gas-phase protolysis ScCp2Cl + CH3OH → Sc(CH3O)CpCl + CpH by ωB97X-D3(BJ) => length of the newly formed Sc–O bond in the first product 1.85 Å, MBO(Sc–O) for the new bond in the first product 0.97, q_Sc (Hirshfeld, product 1) 0.59 e, H–C internuclear separation for the new bond in the second-listed product 1.11 Å, Mayer bond order of the new H-C bond in the second product 0.92
third transition state in the aqueous cleavage of the Sc-O bond of Sc(OH)2(H2O)-OSi(OH)3 (a cluster model of a silicate of Sc) by F⁻, 3 further explicit waters, etchant at 1 mol/L, a path on which the metal first binds the new group; at this point: Sc-O breaks by B3LYP-D4/C-PCM => Sc–O_LG distance (LG: leaving group) 3.013 Å, magnitude of the unstable-mode frequency 52 cm⁻¹
gas-phase ligand exchange Sc(acac)3 + BH3 → ScH(acac)2 + BH2OC(CH3)(CHC(CH3)(O)), acac: acetylacetonate by ωB97X-D3(BJ) => bond length r(Sc–O) (reactant 1, reacting bond) 2.09 Å, Mayer bond order in reactant 1 of the Sc–O bond involved in the reaction 0.92, Sc Hirshfeld charge (first reactant) 0.54 e, B–H interatomic distance for the bond undergoing reaction in the second reactant 1.20 Å, Mayer bond index for the B-H bond that reacts in the second reactant 0.98, Hirshfeld charge on B in the second reactant 0.18 e
TS3 (aqueous Sc–O cleavage by HF2⁻, Sc(OH)2(H2O)-OSc(OH)2(H2O) cluster model of Sc2O3), 3 further explicit waters, etchant at 1 mol/L, a path on which the metal first binds the new group; at this point: Sc-O breaks by B3LYP-D4/C-PCM => Sc–O_LG distance (LG: leaving group) 3.093 Å, magnitude of the unstable-mode frequency 89 cm⁻¹
the third intermediate in the aqueous cleavage of the Sc-O bond of ScF2(H2O)-OSc(OH)2(H2O) (a cluster model of Sc2O3) by H2O2 (keeping its O-O bond), 3 further explicit waters, etchant at 1 mol/L, a path on which the metal first binds the new group; at this point: with the bond whole and a new group other than water on the metal by B3LYP-D4/C-PCM => Sc–O_LG distance (LG: leaving group) 2.119 Å